First-principles data

| Crystal | Symmetry | Case | Theory | Result |
|---|---|---|---|---|
| Al5Hf2Ni3(151) surface | No. 36 | ISPIN = 1 | r²SCAN | surface energy per unit area 2.09 J/m2 |
| NiRuSc | No. 74 | - | r²SCAN | E_f -0.45 eV per atom |